Calculated properties

We ran r2SCAN+rVV10 on a (111)-oriented surface of TeSe2 in C2/m (outermost layer a half-occupied layer of TeSe2, subsurface TeSe2) and found that its surface energy is 0.3 J m⁻².
When the (001) surface of YCu2Si2 in I4/mmm (ending in half a plane of Y over Si) is calculated with r2SCAN, the surface energy is 2.0 J m⁻².
We ran r2SCAN+U on a random alloy of NiMnxCu1−xF6 (x = 0.5) in R-3 and found that its E_form is -2.1 eV per atom.
When a (101)-oriented surface of La3GaOS5 in Pnma (outermost layer LaGaS2, subsurface S, from the bulk band edges) is calculated with r2SCAN, the electron affinity (EA) is 4.3 eV.
We ran r2SCAN with HSE06 band edges on a V(Sr) center in SrGa2Ge2O8 in P21/c (in the growth that favours it most) (remark: further charges may be stable) and found that its defect formation energy at mid-gap is 3.93 eV.
We ran r2SCAN with HSE06 band edges on a Zn(In) center in InPS4 in I-4 and found that its luminescence band width at 300 K for capture of an electron by the defect with charge 0 is 0.49 eV.
When a Zr(Y) center in K7BaY2B15O30 in R32 (in the growth that favours it most) is calculated with r2SCAN with HSE06 band edges (remark: further charges may be stable), the formation energy at the VBM for charge state +1 is -3.72 eV.
We ran r2SCAN+rVV10 on a (010)-oriented surface of CdSb2 in Pna21 (outermost layer Sb, subsurface Cd) and found that its surface relaxation Δz of the outer Sb atoms (relative to the slab center, outward positive) is -0.87 Å.
We ran DD-RSH-CAM on N vacancy in Si2(CN2)N2 in Aea2 (site 8b at 0.03 0.09 0.06) (remark: further charges may be stable) and found that its charge-state transition level (+1/0) referenced to the VBM is 3.90 eV, its charge-state transition level (+1/0) under the CBM is 3.56 eV, its charge-state transition level (0/-1) referenced to the VBM is 5.00 eV and its charge-state transition level (0/-1) under the CBM is 2.46 eV.
When a V(W) center in WMoSe4 in Cmm2 is calculated with HSE06 (remark: further charges may be stable), the charge-state transition level (0/-1) referenced to the VBM is 0.50 eV, the charge-state transition level (0/-1) under the CBM is 1.00 eV, the charge-state transition level (-1/-2) referenced to the VBM is 0.97 eV, the charge-state transition level (-1/-2) under the CBM is 0.53 eV, the charge-state transition level (-2/-3) referenced to the VBM is 1.26 eV and the charge-state transition level (-2/-3) under the CBM is 0.23 eV.
We ran r2SCAN on the (100) surface of Sc4Cu3Ag in P4/mmm (ending in 4 Sc over Cu3Ag) and found that its work function Φ is 3.4 eV.
When a dilute Au solute in Mo3Al2C in P4132 is calculated with r2SCAN (remark: it replaces Al), the dissolution enthalpy under solute-saturated conditions is -0.06 eV and the volume change is 2.3 Å³ per solute atom.
We ran r2SCAN on a (100)-oriented surface of SrIrIn4 in Pmma (outermost layer a half-occupied layer of In, subsurface In and SrIrIn) and found that its surface relaxation Δz of the outer In atoms (relative to the slab center, outward positive) is 0.08 Å.
We ran r2SCAN with HSE06 band edges on B vacancy in w-BN in P63mc and found that its unpaired electron count at charge -1 is 2, its unpaired electron count at charge -2 is 1 and its unpaired electron count at charge -3 is 0.00.
When a random alloy of BaxCa1−xMoO4 (x = 0.5) in I41/a is calculated with HSE06, the calculated fundamental gap including spin–orbit effects is 5.21 eV and the calculated Eg bowing factor is 0.09 eV.
We ran r2SCAN on a (101)-oriented surface of Zr4GaSi in I422 (outermost layer Zr, subsurface Ga) and found that its work function Φ is 3.5 eV.